Relaxed structures from a DFT study of the aqueous cleavage of the Si-N bond of Si(NH2)F2-N(SiH3)2 (a cluster model of silicon nitride) by HF2⁻ with NH4⁺; 3 further explicit waters, its parts already together

They can include metastable forms and fragments. Learned potentials proposed many of the starting structures.

The reactants' complex (4 F, 19 H, 3 N, 3 O and 3 Si atoms, singlet), relaxed in B3LYP-D4 in a continuum of water:
32
pbc="F F F"
N -0.135 1.757 1.165
Si 0.237 2.709 -0.178
F 1.053 4.035 0.241
F -1.122 3.324 -0.787
N 1.024 1.872 -1.426
Si 2.684 1.314 -1.242
Si 0.238 1.589 -2.977
F 1.419 -0.627 1.503
F 0.368 -1.473 3.364
N -0.062 -1.67 -0.532
O -2.097 -2.07 2.316
O -1.236 -4.018 0.588
O -2.232 -0.029 0.392
H -0.395 2.215 2.04
H 0.467 0.94 1.349
H 3.144 1.721 0.104
H 2.754 -0.158 -1.388
H 3.543 1.936 -2.278
H 0.022 2.857 -3.713
H -1.062 0.907 -2.782
H 1.156 0.718 -3.749
H 0.877 -1.079 2.504
H -0.37 -2.624 -0.25
H 0.377 -1.693 -1.457
H -0.894 -1.054 -0.536
H 0.605 -1.298 0.183
H -1.253 -1.846 2.764
H -2.233 -1.339 1.673
H -1.589 -3.405 1.284
H -0.636 -4.617 1.059
H -1.619 0.689 0.687
H -3.033 0.417 0.078

The products' complex (4 F, 19 H, 3 N, 3 O and 3 Si atoms, singlet), relaxed in B3LYP-D4 in a continuum of water:
32
pbc="F F F"
N -0.252 -3.294 0.069
Si 0.167 -1.906 1.383
F -0.397 -2.994 2.558
F -1.413 -1.31 1.138
N -1.7 0.713 -0.932
Si -3.247 1.49 -0.88
Si -0.625 0.595 -2.291
F 1.735 -2.551 1.496
F 0.687 -0.95 0.026
N 0.156 1.829 1.264
O 3.212 -0.109 -0.407
O 0.489 -0.626 2.506
O 2.666 2.52 0.118
H -1.594 -0.052 -0.251
H -0.15 -2.958 -0.893
H -3.166 2.763 -1.637
H -3.599 1.769 0.535
H -4.346 0.676 -1.468
H -0.483 -0.802 -2.771
H 0.724 1.135 -1.996
H -1.216 1.415 -3.38
H 0.361 -4.108 0.168
H 1.061 2.145 0.848
H -0.209 2.552 1.89
H -1.214 -3.631 0.167
H -0.527 1.652 0.506
H 2.313 -0.483 -0.273
H 3.431 -0.303 -1.331
H 1.367 -0.696 2.906
H 0.304 0.929 1.794
H 2.926 1.6 -0.142
H 2.54 2.99 -0.72

An intermediate (4 F, 19 H, 3 N, 3 O and 3 Si atoms, singlet), relaxed in B3LYP-D4 in a continuum of water:
32
pbc="F F F"
N -1.887 -1.825 0.027
Si -1.06 -0.088 0.388
F 0.309 -0.618 -0.52
F -0.353 -0.859 1.769
N -1.815 0.617 -1.108
Si -0.961 0.534 -2.605
Si -3.346 1.401 -0.969
F -2.401 0.319 1.343
F -0.234 1.351 0.824
N 2.339 1.6 -0.185
O 2.303 -2.415 -0.1
O 1.712 -0.1 3.336
O 3.594 -0.389 1.312
H -1.687 -2.518 0.755
H -2.905 -1.75 -0.042
H -1.773 1.195 -3.663
H 0.355 1.229 -2.589
H -0.72 -0.859 -3.07
H -4.44 0.487 -0.538
H -3.347 2.563 -0.039
H -3.742 1.929 -2.303
H -1.562 -2.223 -0.859
H 3.005 -0.289 2.097
H 1.365 1.603 0.174
H 2.888 0.867 0.34
H 2.325 1.376 -1.185
H 2 -3.147 0.459
H 1.511 -1.852 -0.232
H 0.923 -0.302 2.786
H 1.602 0.825 3.602
H 2.767 2.522 -0.053
H 3.237 -1.182 0.849

An intermediate (4 F, 19 H, 3 N, 3 O and 3 Si atoms, singlet), relaxed in B3LYP-D4 in a continuum of water:
32
pbc="F F F"
N -0.502 -1.272 -0.194
Si -0.846 0.475 0.297
F 0.187 1.584 -0.317
F 0.231 0.243 1.605
N -2.167 0.872 1.329
Si -3.771 1.07 0.643
Si -1.89 1.063 3.053
F -1.783 0.598 -1.123
F 1.407 -1.291 -2.065
N 2.814 0.884 -1.419
O 2.947 -2.509 -0.281
O -0.431 -0.096 -3.617
O 3.005 -0.178 1.219
H -0.187 -1.856 0.587
H -1.321 -1.726 -0.613
H -4.711 1.283 1.769
H -3.867 2.245 -0.256
H -4.211 -0.142 -0.089
H -0.847 2.076 3.338
H -3.158 1.542 3.654
H -1.528 -0.213 3.715
H 0.26 -1.311 -0.933
H 2.078 -0.02 1.476
H 2.27 0.066 -1.802
H 3.008 0.672 -0.415
H 3.692 1.008 -1.933
H 2.457 -3.262 0.08
H 2.367 -2.139 -0.994
H -1.025 0.232 -2.921
H 0.277 -0.561 -3.112
H 2.252 1.738 -1.486
H 2.994 -1.074 0.803

An intermediate (4 F, 19 H, 3 N, 3 O and 3 Si atoms, singlet), relaxed in B3LYP-D4 in a continuum of water:
32
pbc="F F F"
N -1.664 0.965 -0.748
Si -0.264 1.359 -1.711
F -1.022 0.691 -3.1
F 0.476 2.098 -0.3
N 1.118 0.3 -1.89
Si 2.654 0.744 -1.205
Si 0.966 -1.144 -2.853
F -0.169 2.82 -2.464
F -3.006 -1.496 2.148
N 0.513 0.734 2.152
O 0.958 -1.978 1.232
O -1.569 -1.562 0.277
O -2.058 0.742 3.317
H -2.544 0.868 -1.252
H -1.813 1.506 0.102
H 2.994 2.164 -1.465
H 2.762 0.496 0.255
H 3.698 -0.086 -1.862
H -0.279 -1.887 -2.55
H 2.104 -2.036 -2.507
H 1.034 -0.902 -4.317
H 1.215 1.087 2.81
H -0.435 0.765 2.597
H 0.746 -0.242 1.887
H 0.516 1.321 1.299
H -0.647 -1.751 0.581
H 1.659 -2.153 0.583
H 1.03 -2.694 1.883
H -1.55 -0.629 -0.122
H -2.342 -1.539 1.287
H -2.595 1.492 3.016
H -2.486 -0.052 2.922

An intermediate (4 F, 19 H, 3 N, 3 O and 3 Si atoms, singlet), relaxed in B3LYP-D4 in a continuum of water:
32
pbc="F F F"
N 0.259 -1.642 -0.438
Si -0.679 -1.58 1.249
F 0.738 -2.162 1.968
F -2.008 -0.894 0.449
N -0.013 0.266 1.565
Si -1.158 1.306 2.508
Si 1.667 0.345 2.237
F -1.458 -1.488 2.737
F -1.238 -3.132 0.947
N 1.986 0.525 -2.727
O -1.234 -1.102 -2.94
O 0.472 1.723 -0.834
O -2.112 1.101 -1.493
H -0.358 -1.524 -1.261
H 0.706 -2.558 -0.537
H -0.879 1.09 3.942
H -0.817 2.701 2.145
H -2.56 1.031 2.162
H 1.978 1.791 2.354
H 2.594 -0.276 1.273
H 1.707 -0.262 3.578
H 1.01 -0.956 -0.553
H -2.278 0.486 -0.754
H 2.425 1.185 -3.373
H 1.388 -0.085 -3.29
H 0.077 0.75 0.639
H -1.618 -0.28 -2.549
H -1.999 -1.667 -3.125
H 1.075 1.303 -1.537
H 0.798 2.623 -0.692
H 2.737 -0.063 -2.355
H -1.208 1.446 -1.294
